Calculated properties

With ωB97X-D3(BJ), we obtain for the product complex of the gas-phase protolysis Rh(EtCp)(cod) + N2H4 → Rh(NH2NH)(cod) + EtCpH (singlet; EtCpH: 1-ethylcyclopentadiene, cod: 1,5-cyclooctadiene) a Rh–C distance (bond broken in the reaction) of 2.25 Å, a Mayer bond order of the Rh–C bond broken in the reaction of 0.99, a H–N distance (bond broken in the reaction) of 2.62 Å, a Mayer bond order of the H–N bond broken in the reaction of 0.00, a separation of the rhodium and nitrogen atoms between which the reaction forms a bond of 2.00 Å and a Mayer bond order of the Rh–N bond formed in the reaction of 1.11.